First-principles data

Calculations on Ga7Zn3 [C2/m, monoclinic] with r2SCAN yield an avg. Bader charge (Zn) of 0.10 e and an avg. Bader charge (Ga) of -0.04 e.
Calculations on Al2AuBaGe [I4mm, tetragonal] with r2SCAN yield an avg. Bader charge (Ba) of 1.23 e, an avg. Bader charge (Au) of -2.48 e, an avg. Bader charge (Al) of 1.45 e and an avg. Bader charge (Ge) of -1.65 e.
Calculations on C2H5ClN6PbS [P21/c] with r2SCAN+rVV10 yield a 3p orbital population per Cl atom (occupied states) of 5.6 and an occupied Cl 3p band center relative to the valence band maximum of -2.23 eV.
Calculations on Li5NaCl6 [C2/m, monoclinic] with HSE06 yield a calculated smallest direct gap of 7.45 eV and a calculated E_gap with SO coupling of 7.41 eV.